DFT results

Compound  Space group  Theory  Maximum longitudinal piezoelectric modulus e [C/m²]  Largest longitudinal piezoelectric modulus d [pC/N]  Maximum shear piezoelectric coefficient d [pC/N]  Unsigned hydrostatic piezo coefficient d$_{h}$ [pC/N]  Maximum longitudinal piezoelectric voltage coefficient [mV m/N]  Highest thickness coupling coefficient k_t² [%]
LiCdBO$_{3}$  P$\bar{6}$  r²SCAN  0.51  4.4  8.9  0.0  64.5  2.1
CdGa$_{4}$As$_{4}$Se  R3m  r²SCAN  0.16  1.5  2.8  0.3  13.0  0.1
langasite-type Sr$_{3}$Ga$_{3}$NbSi$_{2}$O$_{14}$  -  r²SCAN  0.40  4.5  8.9  0.0  41.1  1.0
CaMg2WO6  R3  r²SCAN  0.77  5.2  10.4  0.6  39.3  1.8
Mg2ZnMoN4  I-42m  r²SCAN  0.44  2.6  4.8  0.0  25.2  0.8
MgInGaO$_{4}$  R3m  r²SCAN  0.88  5.6  7.2  1.1  55.5  3.1
CdBeTe$_{2}$  Pmc2$_{1}$  r²SCAN+rVV10 and r²SCAN  0.06  1.2  2.5  0.8  13.8  0.1
BaAlSiH  P3m1  r²SCAN  0.29  3.2  4.4  5.3  20.3  0.7
Mg$_{4}$CdS$_{5}$  P3m1  r²SCAN  0.59  11.8  15.8  0.8  162  5.7